crystal  symmetry  method  color coordinate L*  a* (CIELAB colour)  color parameter b*  CIELAB chroma C*
Ta5W6Mo  Immm  DFT (r2SCAN)  78  3  2  3